{"compound": "Mg2ZnP2", "space_group": "P3m1", "method": "PBEsol", "energy of formation [eV/atom]": -0.52}
{"compound": "kesterite-type Cu2ZnGeTe4", "system": "+2% uniaxial strain along [100], other dimensions held", "method": "HSE06", "calculated band gap [eV]": 0.51}
{"compound": "AgScSnO4", "space_group": "I-4, No. 82", "method": "MS1", "volume [Å³/atom]": 18.4}
{"compound": "Si5C3", "space_group": "R3m", "system": "+2% uniaxial strain along [0001]", "method": "rMS-RPBEl", "density of states within about 0.2 eV of the Fermi level [states/eV per atom]": 0.167}
{"compound": "ScPd4ZnGa2", "space_group": "P4/mmm, No. 123", "method": "OFR2", "volume [Å³/atom]": 14.8}
{"compound": "K2NiF4-type Ca2SiO4", "space_group": "I4/mmm", "system": "-1% biaxial strain in the (100) plane", "method": "HSE06", "lowest optical phonon at the zone centre (negative if imaginary) [cm⁻¹]": 201.7}
{"compound": "ordered Mg0.25Zn0.75S0.5Te0.5", "space_group": "C2, No. 5", "system": "-0.8% uniaxial strain along [100]", "method": "PBEsol", "remark": "without LO-TO splitting", "top optical phonon [cm-1]": 350}
{"compound": "PtGa", "space_group": "Pm-3m, No. 221", "method": "PET-OMat-S (machine-learned potential)", "highest zone-centre vibration of the computed cell [cm⁻¹]": 168.4}
{"compound": "Al4P3As", "space_group": "Amm2", "method": "GFN1-xTB (tight binding)", "volume [Å³/atom]": 21.4}
{"compound": "ordered Mg0.2Hg0.8S0.2Te0.8", "space_group": "I-4m2, No. 119", "system": "at 4.5 GPa", "method": "HISS+SOC", "calculated band gap [eV]": 0.81}
{"compound": "K2TlIn3Br6", "space_group": "C2, No. 5", "method": "PET-OMat-S (machine-learned potential)", "energy of formation [eV/atom]": -1.19}
{"compound": "BaCaPBr", "space_group": "R-3m, No. 166", "method": "r2SCAN", "calculated band gap [eV]": 2.44}
{"compound": "CdSn2O2Br2", "space_group": "C2/m, No. 12", "method": "r2SCAN", "remark": "doubtful: it includes the strain energy of another functional's geometry", "energy of formation [eV/atom]": -1.26}
{"compound": "BaPtCu", "space_group": "P-6m2, No. 187", "system": "on the lattice of BaPtZn", "method": "PBEsol", "calculated band gap [eV]": 0.00}
{"compound": "ZrW3B4", "space_group": "Pmm2", "method": "PBEsol", "volume [Å³/atom]": 10.9}
{"compound": "ordered In0.25Ga0.25Al0.5N", "space_group": "C2/m, No. 12", "method": "DD-RSH-CAM", "calculated band gap [eV]": 3.85}
{"compound": "CdSbS2Br", "space_group": "C2/m, No. 12", "method": "r2SCAN", "mean distance from Sb to its 5 nearest neighbours [Å]": 2.747}
{"compound": "ordered Cs1.25K0.75S0.5Se0.5", "space_group": "Cm, No. 8", "method": "HSE06", "calculated band gap [eV]": 2.78}
{"compound": "ordered In0.5Al0.5N", "space_group": "R-3m, No. 166", "system": "+1.6% biaxial strain in the (11-20) plane", "method": "PBEsol on HSE06 bands with spin–orbit coupling", "electron mobility at 300 K (mean over directions) [cm²/(V s)]": 1105, "electron mobility at 300 K (in the strained plane, on average) [cm²/(V s)]": 1149, "electron mobility at 300 K (normal to the strained plane) [cm²/(V s)]": 1016, "hole mobility at 300 K (mean over directions) [cm²/(V s)]": 48.58, "hole mobility at 300 K (in the strained plane, on average) [cm²/(V s)]": 52.04, "hole mobility at 300 K (normal to the strained plane) [cm²/(V s)]": 41.67}
{"compound": "Ag3Al2GaO6", "space_group": "C2/m", "method": "r2SCAN", "density [g/cm³]": 6.639, "mean distance to the nearest neighbour [Å]": 1.973, "lattice constant a [Å]": 5.049, "lattice constant b [Å]": 8.745, "lattice constant c [Å]": 6.382, "β of the conventional cell [°]": 105.3}
{"compound": "ordered Ba0.5Sr0.5Mg2Ag3", "space_group": "P6/mmm, No. 191", "system": "+1.5% biaxial strain in the (10-10) plane", "method": "r2SCAN", "volume [Å³/atom]": 23.8}
{"compound": "MgZr3Pt2CuAl2", "space_group": "Amm2", "method": "PET-OMat-S (machine-learned potential)", "remark": "without LO-TO splitting", "top optical phonon [cm-1]": 295}
{"compound": "HfV2In4", "space_group": "I4/mmm, No. 139", "method": "PBEsol", "density of states within about 0.2 eV of the Fermi level [states/eV per atom]": 0.487}
{"compound": "ordered In0.625Al0.375P", "space_group": "R3m, No. 160", "method": "PBEsol", "remark": "doubtful", "mean electron mass [m_e]": 0.11}